DFT results

Task: estimate the ωB97M-V/SMD//B3LYP-D4 with no outer waters result for [MoO2F4]³⁻(aq) (distorted octahedral, S = 1/2).
Answer: HOMO level -6.597 eV, ε_LUMO (orbital may be diffuse) 1.148 eV, implicit solvation energy -1918.1 kJ/mol and molecular dipole moment referenced to the center of mass 0.53 D

Q: What does PBEsol on HSE06 geometries give for interstitial H next to interstitial H in h-BN [P63/mmc] (at the measured lattice, charge +1, spin 1/2, about Cs symmetry, nucleus: N with 3 B at 1.44 to 1.46 Å, 2.16 Å from the atom with the most spin, mean of 2 alike) (remark: this charge is never the stable one)?
A: The isotropic hyperfine parameter A_iso of ¹⁴N is 7.78 MHz, the ¹⁴N dipolar HFCC A_dip (A∥ = A_iso + 2A_dip) is 7.35 MHz, the C_Q(¹⁴N) is 0.84 MHz and the ∫(ρ↑ − ρ↓) dV over the atom's Voronoi cell is 0.138 electrons.

Task: estimate the r2SCAN result for the Mo-S pair (Mo on Cu's site and S on Cu's site) in Cu [Fm-3m] (108-site supercell, 4.53 Å apart, on lattice sites 4.37 Å apart, sharing 2 host neighbours).
Answer: change in relaxation volume upon pair formation -0.1 Å³, maximum host-atom displacement 0.06 Å, partial charge on molybdenum from Bader analysis 0.55 e, minimum Mo-Cu distance 2.56 Å, off-center displacement of Mo 0.02 Å and partial charge on sulfur from Bader analysis -0.75 e

Task: estimate the HSE06 ΔSCF on r2SCAN+rVV10 geometries result for a surface O atom (bonded to Si, and to Mg of the adsorbate; accepting an H bond from N; level with the adsorbate-free surface's top heavy atom; one of 2 alike) beside reacted bis(N,N'-diisopropylacetamidinato)magnesium (turned into C16H36MgN4 (with H2 from the slab, on O)) on hydroxylated α-cristobalite SiO2(101) (single silanols, 4.9 OH/nm²) (surface concentration Γ = 0.61 nm⁻²) (remark: its lab check passed, but had no case like this; other products may be lower).
Answer: O 1s XPS peak position on a binding-energy scale zeroed at the adsorbate-free surface's vacuum level and calibrated with one measured line 536.03 eV and ΔE_B(O 1s) relative to the substrate line -1.92 eV

Q: What does RPBE//rev-vdW-DF2 give for the CH2CHC(CCH)CHC/Ru(10-15) adsorption system (remark: the same calculation in rev-vdW-DF2 missed its lab check)?
A: The energy of formation from CH4(g) and H2(g) is 8.41 eV.

Q: What does HSE06 on r2SCAN geometries give for crystalline InGaZnO4 (R3m) at a substitutional Sb doping level of 3.1×10²¹/cm³ (Zn-site fraction 25%) (crystal with separate Ga and Zn layers, neutral dopants in a periodic supercell, undoped r2SCAN lattice parameters, C_s site symmetry, without SOC) (remark: not checked against measurements)?
A: The unfolded spectral weight at the Fermi wave vector k_F is 65 %, the Sb contribution to the band at the Fermi level is 12 % and the projected weight of the undoped band on the atom to be replaced, at the Fermi surface is 2.0 %.

Q: What does r2SCAN give for an O atom (bonded to 1 In, 1 Ga and 1 Zn; 3.53 Å from the defect) at an O vacancy holding one H (charge -1; as H on metal; the missing O was bonded to 1 In and 3 Zn; nearest metals In at 1.4 Å, Zn at 2.2 Å, Zn at 2.4 Å, Zn at 3.0 Å and In at 3.2 Å) in InGaZnO4 with an amorphous structure (remark: such values missed their lab check; a learned potential made the glass; metals trap two of the electrons, and in HSE06 such forms are almost never as stable as charge +1; includes a lasting rearrangement of the glass)?
A: The ¹⁷O quadrupole coupling C_Q (eQV_zz/h) is 4.00 MHz and the asymmetry η_Q of the quadrupole coupling tensor is 0.58.

Q: What does transition-state theory on optB88-vdW//r2SCAN+rVV10 give for the reaction [C2H3O2]* + MoO2Cl2 → Cl* + [C2H3O2]MoO2Cl* at a full inhibitor layer of acetic acid (bound by AcOH → C2H3O2* + ½ H2; 6.8 per nm²) on bare Co(0001) slab (at a gas pressure of 10 Pa, in a 1.47 nm² simulation cell) (remark: not checked against measurements; no saddle was found; the adsorbed precursor is ionized, so this holds only at about one per cell; the products lie above the transition state; with estimated vibrations)?
A: The log10 of the forward rate per site in s⁻¹ at 400 °C, ignoring the reverse reaction is 1.4.

Task: estimate the a mean-field microkinetic model on optB88-vdW//rev-vdW-DF2 (worse than guessing on published processes) result for thermal ALD of MoSi2 on Si-terminated tetragonal MoSi2(112) from MoCl4, then SiH4, then H2 (doses: 10 Pa for 2 s then 100 Pa for 10 s then 100 Pa for 10 s, with 5 s purges) (remark: this model missed its lab check; some by-products' volatility is assumed; saturation is unsure, as dense layers rebuild the surface; self-limited growth, off the film's composition).
Answer: net areal density of Mo atoms added per cycle at 300 °C 0.71 atoms/nm² and net areal density of Si atoms added per cycle at 300 °C 0.29 atoms/nm²

Task: estimate the HSE06 on r2SCAN geometries result for Ru interstitial in hydrogenated amorphous silicon nitride (a-SiN:H, 20 at.% H) (average of the lowest-energy sites of the cells) (remark: not checked against measurements; the glass is a bond-switching model; charge or spin leaves the guest in some cells; an electronic state is unsure; the guest binds to a flaw of the glass in some cells; this method may prefer other sites; inside a band).
Answer: trap level E_t − E_v (+3/+4) -0.28 eV

Q: What does ωB97X-D3(BJ) give for gaseous SnF3I⁻ (doublet, anion of: trifluoroiodotin)?
A: The zero-point energy is 0.148 eV, the lowest harmonic frequency is 47 cm-1 and the largest harmonic wavenumber is 560 cm-1.

Task: estimate the rev-vdW-DF2//r2SCAN+rVV10 result for the reaction [C4H10O3P]H* + HfCl4 → [C4H10O3P]HfCl3* + HCl at a full inhibitor layer of butylphosphonic acid (bound by BuPO3H2 + OH* → PC4H10O3* + H2O; 3.4 per nm²), less one molecule per cell, on amorphous TiO2 with 4.1×10¹⁴ OH/cm² (supercell area of 1.46 nm²) (remark: not checked against measurements; one patch of a glass that a learned potential made; the reference layer relaxed to a lower form; the separated products may be too high).
Answer: overall reaction energy, separated reactants to separated products -0.73 eV

Q: What does r2SCAN give for an In atom (bonded to 5 O; 3.99 Å from the defect) at an O vacancy (charge 0; the missing O was bonded to 1 In, 1 Ga and 1 Zn; nearest metals Ga at 1.4 Å, Zn at 1.6 Å, In at 2.4 Å, Ga at 3.1 Å and In at 3.4 Å) in amorphous indium gallium zinc oxide with an atomic ratio of In:Ga:Zn = 1:3:2 (remark: not checked against measurements; a learned potential made the glass; with the core hole its sign may differ)?
A: The In 1s binding energy shift in the initial-state approximation, relative to the In mean in the pristine film is -0.29 eV and the initial-state contribution to the In 1s binding energy shift, referenced to the same atom with no defect present is 0.03 eV.

Task: estimate the HSE06 result for O2_S substitutional complex in monolayer 1T-HfS2 without substrate (remark: the defect holds the carrier little better than the perfect sheet does; the carrier is lower when delocalised; the same atoms are lower as another defect; one charge is never the lowest in HSE06 (negative U); such values missed their lab check).
Answer: trap level E_t − E_v (0/+1) -0.24 eV, donor ionization energy (0/+1) 2.42 eV and charge-state transition energy E(+1/0) on the absolute vacuum scale -7.29 eV

Q: What does rev-vdW-DF2 give for the conversion of adsorbed Ti(NH)I to adsorbed Ti(HI)N on the N/Ti-terminated TiN(100) surface (remark: this method missed its lab check)?
A: The barrier height from the adsorbed reactant to the transition state is 3.02 eV.

Task: estimate the ωB97M-V/SMD//B3LYP-D4 result for the aqueous scission of the silicon–germanium bond in Si(GeH3)(OH)2-GeH3 (a molecular model for SiGe) by HF in the presence of H3O⁺ (3 extra explicit H2O, [preassociated etchant] = 1 M, associative mechanism) (remark: this method missed its lab check; in ωB97M-V/SMD it lies below a neighboring minimum, so is no barrier from that side).
Answer: free energy of the third transition state (2 hydrogen transfers) relative to the isolated reactants at 25 °C 58.5 kJ/mol